First-principles data

Compound	Space group	Case	Theory	Remark	Electron effective mass m* [m_0]
nitronium nitrate (dinitrogen pentoxide)	P6_3/mmc	-	HSE06+D3	-	6.51
Ga2TeSe	P3m1	P3m1 ordering, 33% unlike pairs	vdW-DF-cx	doubtful: the gap is so narrow that the bands may be inverted	0.11
C3H3BrN2S3	P2_1/m	-	r2SCAN+rVV10	doubtful	3.41
TlCu2BiCl6 (thallium copper bismuth chloride)	R-3	-	GGA-PBEsol	doubtful	0.51
C5OsSe5	C2/c	-	HSE	-	1.73
SrCa2MoN4 (strontium calcium molybdenum nitride)	Pmn2_1	at p = 4 GPa	N12	doubtful	1.90
Cu5PO4Te	P4/nmm	-	HSEsol+SOC	-	0.26
HgB2GeO6	R-3	-	GGA-PBEsol	-	0.46
Ba2Ti2SnO8	C2/m	-	vdW-DF3-opt1	doubtful	2.59
strontium metaniobate	P-31m	biaxially strained by -1.6% in the (0001) plane	r²SCAN	-	1.51
SrCa2PbTe4 (strontium calcium lead telluride)	P2/m	-	WC	doubtful	0.24
CH4N2Se	P-42_1m	-	LDA	doubtful: the result may have an error that comes from the set-up or the analysis	1.77